First-principles data

- Sc2In3AlN6 (space group P31m), Si substituting for N (next to 3 In and 1 Sc), 1 in 18: TASK theoretical largest gap near E_F 1.097 eV, theoretical energy separation between the highest filled and lowest empty states 0.000 eV
- NbTi₃N (space group R-3m), W_Nb, 1 out of 7: DFT (PBEsol) ΔE_sub 0.21 eV
- Zn₃Ag₂Au₆ (space group C2/m), (001) facet, 10.3 Å slab: HSE06 hybrid DFT density of states within about 0.2 eV of the Fermi energy 0.234 states/eV per atom
- ZnPdZrMg (space group F-43m), (110) facet, 9.2 Å slab: DFT (PBEsol) density of states within about 0.2 eV of the Fermi energy 0.672 states/eV per atom
- Ag₇Au₅ (space group Pmm2), Auᵢ×, 36-site supercell: r2SCAN+SOC (remark: doubtful) density of states within about 0.4 eV of the Fermi energy 0.249 states/eV per atom
- AuLaPH (space group P3m1): DFT (PBEsol) (remark: doubtful: the gap is so narrow that the bands may be inverted) electron effective mass 0.60 m0
- Zr₃Y₄O₁₂ (space group P-1), Zr-site vanadium (site 2 of 2), 1 out of 6: BEEF-vdW (remark: doubtful: it includes the strain energy of another functional's geometry) ΔE_sub 4.08 eV
- SnAuPd₃ (space group C2/c), (001) facet, 4.6 Å slab: vdW-DF-cx work function φ 4.97 eV
- MgCuVO4 (space group Cmcm), Cl substituting for O (4-fold site), 1 in 16: optB88-vdW (remark: doubtful: it includes the strain energy of another functional's geometry) ΔE_sub 2.87 eV
- Bi₂AgNi (space group P-3m1), (11-20) facet, 12.9 Å slab: vdW-DF-cx work function φ 4.43 eV
- Fe₂Ge (space group P-62m), (10-10) facet, 17.1 Å slab: r2SCAN meta-GGA work function φ 4.62 eV
- GeS2 (space group Fdd2), (010) surface, 20.7 Å film: TPSS CBM depth below vacuum 4.44 eV
- YAuO (space group P4/nmm), La substituting for Y, 1 in 8: r2SCAN meta-GGA cell length a 3.878 Å, c-axis length 7.231 Å, average distance from the dopant site to its 4 nearest neighbors 2.370 Å, lattice volume change on a per-atom basis 2.005 %
- Y5PdCu4 (space group P4/mmm), neutral Y vacancy (site 3 of 3), 40-atom cell, from the pure elements: DFT (PBEsol) E_f 2.43 eV
- Hf2AlN (space group R-3m), neutral Al interstitial, 28-atom cell, from the pure elements: r2SCAN meta-GGA E_f 2.35 eV
- Al₅Ga₃As₆Sb₂ (space group Cm), Sn_Sb (next to 3 Al and 1 Ga), 1 out of 6: HSE06 hybrid DFT (remark: doubtful) net magnetic moment of the simulation cell (spin only) 0.000 μ_B, highest spin magnetic moment among all atomic sites 0.000 μ_B
- orthorhombic RuB₂: r2SCAN meta-GGA density of states within about 0.4 eV of the Fermi energy 0.230 states/eV per atom
- Al₂BaSe₂Te₂ (space group Cccm), V_Al×, 28-site supercell: BLYP net magnetic moment of the simulation cell (spin only) 0.999 μ_B, highest spin magnetic moment among all atomic sites 0.366 μ_B
- InPtU (space group P-62m): DFT (PBEsol) volume 20.9 Å^3/atom
- In₃La₅O (space group Fmmm), Pb_In (9-fold site), 1 out of 12: r2SCAN+rVV10 ΔE_sub -0.50 eV
- Ir₅TiSc₄ (space group P4/mmm), (110) facet, 8.7 Å slab: HSEsol theoretical band gap 0.00 eV
- Cu₂Zr₂GeSiSb₂ (space group P-4m2), Zr_Ge×, 32-site supercell: BEEF-vdW density of states within about 0.4 eV of the Fermi energy 0.392 states/eV per atom
- BiInAu (space group P6₃mc): HSE06 hybrid DFT theoretical band gap 0.00 eV
- Sn₇Ru₂La₃ (space group P2/m), Ga_Sn (site 2 of 4), 1 out of 14: MACE-MPA-0 (machine-learned potential) ΔE_sub 0.01 eV